Simulation summary

r2SCAN+rVV10 run on LiLu2CuTe4 in P21/m finished: hole mass in the heaviest direction = 1.40 mₑ, holes' distance to the next band at their edge = 0.05 eV, electrons' least distance to the next band, among the states near their edge = 0.00 eV, holes' least distance to the next band, among the states near their edge = 0.01 eV, limited density-of-states mass of the electrons = 1.51 mₑ
DFT-r2SCAN run on orthorhombic MgPtIr2O6 in Cmmm, #65 finished: formation energy = -1.18 eV/atom
DFT-r2SCAN run on tetragonal SrTc2P2 in I4/mmm, #139 finished: volume = 18.7 Å³/atom
r2SCAN+rVV10 run on monoclinic Sr3Ru(CN)4 in Cm, #8 finished: volume = 16.8 Å³/atom
DFT-PBEsol run on trigonal LaGeAsO6 in P312, #149 finished: volume = 12.3 Å³/atom
linear response in PBEsol run on trigonal In3Bi2 in P-3m1, #164 finished: electron-phonon coupling λ = 0.88
DFT-PBE run on tetragonal ScCo2B2 in I4/mmm, #139 finished: net magnetic moment = 0.00 μB/atom
DFT-PBEsol run on trigonal Y2MgSbPo2 in P-3m1, #164 finished: resistivity at 300 K of a square wire 8 nm wide = 65.6 μΩ cm
DFT-r2SCAN run on SrPt2Ge in R-3m finished: net magnetic moment = 0.00 μB/atom
DFT-r2SCAN run on orthorhombic CsVWO6 in Ima2, #46 (remark: without LO-TO splitting) finished: highest zone-center phonon frequency = 970 cm-1
DFT-r2SCAN run on Ca2TlGe2 in P4/mbm finished: formation energy = -0.55 eV/atom
DFT-r2SCAN run on trigonal Mg2CdAs2 in P3m1, #156 finished: mean electron effective mass = 0.21 m_e
r2SCAN+rVV10 run on trigonal Sn5C6Te3 in P3m1, #156 finished: density = 5.24 g/cm³, energy above competing phases = 120 meV/atom, cohesive energy = 5.08 eV/atom, states at Fermi level = 0.19 per eV per atom
r2SCAN+rVV10 run on Na2PdCl4 in P4/mmm finished: net magnetic moment = 0.00 μB/atom
DFT-r2SCAN run on tetragonal SrGa2Sn2 in I4/mmm, #139 finished: net magnetic moment = 0.00 μB/atom
DFT-r2SCAN run on orthorhombic LiCl3 in Pnma, #62 finished: density = 1.82 g/cm³, energy above competing phases = 71 meV/atom, cohesive energy = 2.39 eV/atom
r2SCAN+rVV10 run on orthorhombic Ca3In2As4 in Pnnm, #58 finished: mean mass of the heavier carrier = 0.28 mₑ
DFT-r2SCAN run on half-Heusler ZrPdSn finished: formation energy = -0.86 eV/atom
DFT-PBEsol run on rhombohedral NiHg3In in R-3m, #166 finished: mean linear thermal expansion at 300 K in the full quasi-harmonic approximation by PBEsol = 17.1 10⁻⁶/K, share of the other modes' expansion at 300 K that stiffening modes cancel, by PBEsol = 8 %
DFT-r2SCAN run on cubic TaTc2Be in Fm-3m, #225 finished: formation energy = -0.09 eV/atom
DFT-HSE06 run on tetragonal BeAl2SnAs4 in I-4, #82 finished: calculated band gap = 1.56 eV
G0W0 from r2SCAN (with r2SCAN's spin-orbit coupling added) run on orthorhombic Cs2C2 (cesium acetylide) in Immm, #71 finished: calculated least direct gap by G0W0 with spin-orbit coupling = 5.02 eV, calculated excess of the least direct gap over the band gap by G0W0 with spin-orbit coupling = 0.00 eV
r2SCAN+rVV10 run on trigonal K2Mg2Si2O7 in P-31m, #162 finished: static dielectric constant = 7.5
DFT-r2SCAN run on orthorhombic MgNb2O4 in Imm2, #44 finished: formation energy = -2.70 eV/atom
r2SCAN+rVV10 run on cubic BiSbO3 in F-43m, #216 finished: static dielectric constant = 12.6
r2SCAN+rVV10 run on rhombohedral BaIBr (barium bromoiodide) in R3m, #160 finished: net magnetic moment = 0.00 μB/atom
DFT-PBEsol run on tetragonal BaCoIrGe2 in I-4m2, #119 finished: calculated band gap = 0.00 eV
r2SCAN+D4 run on orthorhombic NbOBr2 (niobium oxide dibromide) in Imm2, #44 finished: density = 4.51 g/cm³, energy above competing phases = 9 meV/atom
DFT-r2SCAN run on orthorhombic Nd14Ti15O39S12 in Cmm2, #35 finished: volume = 15.2 Å³/atom
DFT-PBEsol run on NaIr2Si2 in I4/mmm finished: resistivity at 300 K of a square wire 8 nm wide = 43.8 μΩ cm
anisotropic Eliashberg theory in PBEsol run on cubic LiScIrSn in F-43m, #216 finished: superconducting temperature by anisotropic Eliashberg theory = 0.3 K
DFT-r2SCAN run on Li2Mg5Ge2Te8 in P-3m1 finished: electronic permittivity = 10.59